{"compound": "LaFCl2", "space_group": "P63/mmc", "system": "+1.6% biaxial strain in the (0001) plane", "method": "vdW-DF-C09", "remark": "doubtful: it relaxed to a cell whose proportions differ from the given one's by over 8%", "strain energy per atom [meV atom⁻¹]": 5.926, "avg. in-plane stress (+ = tension) [GPa]": 2.518}
{"compound": "V₂GaC MAX phase", "system": "+1% strain along the [11̄00] axis, no transverse cell relaxation", "method": "PBEsol", "DOS near EF (about ±0.2 eV) [states/eV per atom]": 0.563, "strain energy per atom [meV atom⁻¹]": 1.245, "longitudinal stress in uniaxial tension (+) or compression (−) [GPa]": 3.502}
{"compound": "LiCuS", "space_group": "Pnma", "method": "PBEsol", "ρ [g cm⁻³]": 3.605, "avg. NN distance rNN [Å]": 2.296, "unit cell dimension a [Å]": 7.416, "b [Å]": 3.892, "unit-cell parameter c [Å]": 6.545, "⟨dNN⟩ (Li site, 2-fold coordination) [Å]": 2.491}
{"compound": "tetragonal ordered Mn₂CoSi₀.₅Ge₀.₅", "space_group": "P4̄m2, no. 115", "method": "PBEsol", "net magnetic moment μ [Bohr magnetons per atom]": 0.75}
{"compound": "monoclinic C₇H₅IO₂", "space_group": "P2₁, no. 4", "system": "at 1.5 GPa", "method": "rVV10", "remark": "doubtful", "me* [m₀]": 2.50}
{"compound": "orthorhombic CuNi₂AuIn₂", "space_group": "Cmmm, no. 65", "method": "OFR2", "DOS near EF (about ±0.2 eV) [states/eV per atom]": 0.503}
{"compound": "trigonal FrCsNaSb", "space_group": "P3̄m1, no. 164", "method": "HSE06", "bulk modulus B0 [GPa]": 10}
{"compound": "rhombohedral Mg₃Pb₄S₇", "space_group": "R3̄m, no. 166", "system": "at 3 GPa", "method": "PBEsol", "DOS near EF (about ±0.4 eV) [states/eV per atom]": 0.056}